DFT results

According to MACE-MPA-0 (machine-learned potential), LiH (lithium hydride) (P6_3/mmc) has a lowest zone-centre optic mode frequency (negative when imaginary) of 306.9 cm⁻¹.
At the PET-MAD-S 1.6 (machine-learned potential) level, HgZn4S5 (R3m) shows a lowest zone-centre optic mode frequency (negative when imaginary) of 24.95 cm⁻¹.
According to GLLB-SC, TaVO5 (I4mm) has a computed electronic band gap of 1.34 eV.
At the MACE-MPA-0+D3(BJ) (machine-learned potential) level, Ca4Bi2O (I4/mmm) (-1.5% uniaxial strain along [001]) shows a mean atomic volume of 25.9 Å³/atom.
At the GGA-PBEsol level, Sc3BN4 (Pm) (at 3 GPa) shows a conduction-band effective mass of 0.86 m_0.
At the GGA-PBE level, NbSnS2Se2 (P3m1) shows a computed electronic band gap of 0.00 eV.
At the PBE+D3(BJ) level, ReSSe (P-6m2) shows a density of states N(E) averaged over approximately E_F ± 0.2 eV of 0.854 states/eV per atom, a VRH shear modulus G of 31.44 GPa, a modulus of elasticity (Hill average) of 74.64 GPa, a stiffness matrix element C11 of 90.92 GPa, a stiffness matrix element C12 of -2.98 GPa and a stiffness matrix element C13 of 27.59 GPa.
According to PBE+D3(BJ), Janus SnSSe (P3m1) (at 2 GPa) (remark: doubtful) has a mean high-frequency relative permittivity of 11.66.
At the GLLB-SC level, BiSeCl (bismuth selenochloride) (Pnma) shows a computed electronic band gap of 2.96 eV.
According to GGA-PBEsol, Ti8Si5Ge3 (Pm) has a mean atomic volume of 14.7 Å³/atom.
At the PBE+D3(BJ) level, 1T-niobium disulfide shows a lowest zone-centre optic mode frequency (negative when imaginary) of 232.1 cm⁻¹.
According to GGA-PBE, LiMgAs (Pnma) has a computed electronic band gap of 1.36 eV.